{"formula": "AgCaSr", "sg": "C2/m", "xc": "PET-OMat-S (machine-learned potential)", "wavenumber of the lowest-lying optical phonon at the Brillouin zone centre (negative if imaginary) [1/cm]": 56.08}
{"formula": "CrAg2Br6", "sg": "R-3", "xc": "optB88-vdW", "wavenumber of the lowest-lying optical phonon at the Brillouin zone centre (negative if imaginary) [1/cm]": 34.87}
{"formula": "Ca4S3", "sg": "R-3m", "xc": "DFT (PBEsol)", "wavenumber of the lowest-lying optical phonon at the Brillouin zone centre (negative if imaginary) [1/cm]": 73.43}
{"formula": "SnInBr3", "sg": "R-3", "xc": "DFT (PBEsol)", "wavenumber of the lowest-lying optical phonon at the Brillouin zone centre (negative if imaginary) [1/cm]": 23.07}
{"formula": "LaNa3Cl6", "sg": "R-3", "xc": "SevenNet-0+D3(BJ) (machine-learned potential)", "wavenumber of the lowest-lying optical phonon at the Brillouin zone centre (negative if imaginary) [1/cm]": 70.57}
{"formula": "HfPtGe", "sg": "P-62m", "xc": "PET-OMat-S (machine-learned potential)", "wavenumber of the lowest-lying optical phonon at the Brillouin zone centre (negative if imaginary) [1/cm]": 39.45}
{"formula": "Fr2MoOCl5", "sg": "I4mm", "xc": "DFT (PBEsol)", "wavenumber of the lowest-lying optical phonon at the Brillouin zone centre (negative if imaginary) [1/cm]": 20.73}
{"formula": "IrV2Ti", "sg": "F-43m", "xc": "PET-OMat-S (machine-learned potential)", "wavenumber of the lowest-lying optical phonon at the Brillouin zone centre (negative if imaginary) [1/cm]": 206.2}
{"formula": "Y6SiTe3S2", "sg": "C2/m", "xc": "DFT (PBEsol)", "wavenumber of the lowest-lying optical phonon at the Brillouin zone centre (negative if imaginary) [1/cm]": 79.68}
{"formula": "Ni6Ir2Mn", "sg": "P-1", "xc": "PET-OMat-S (machine-learned potential)", "remark": "not the ground state", "wavenumber of the lowest-lying optical phonon at the Brillouin zone centre (negative if imaginary) [1/cm]": 112.2}
{"formula": "ZrCoSi3", "sg": "Cmmm", "xc": "SevenNet-0 (machine-learned potential)", "wavenumber of the lowest-lying optical phonon at the Brillouin zone centre (negative if imaginary) [1/cm]": 38.86}
{"formula": "SrAg2Zn", "sg": "R3m", "xc": "DFT-LDA", "wavenumber of the lowest-lying optical phonon at the Brillouin zone centre (negative if imaginary) [1/cm]": 67.69}
{"formula": "ScZr5N6", "sg": "C2/m", "xc": "DFT (PBEsol)", "wavenumber of the lowest-lying optical phonon at the Brillouin zone centre (negative if imaginary) [1/cm]": 161.5}
{"formula": "WVNbTa", "sg": "F-43m", "xc": "DFT (PBEsol)", "wavenumber of the lowest-lying optical phonon at the Brillouin zone centre (negative if imaginary) [1/cm]": 171.0}
{"formula": "FeMnTa2", "sg": "Fm-3m", "xc": "PET-OMat-S (machine-learned potential)", "wavenumber of the lowest-lying optical phonon at the Brillouin zone centre (negative if imaginary) [1/cm]": 161.4}
{"formula": "Y2Sc2CSn2", "sg": "I4/mmm", "xc": "DFT (PBEsol)", "wavenumber of the lowest-lying optical phonon at the Brillouin zone centre (negative if imaginary) [1/cm]": 87.39}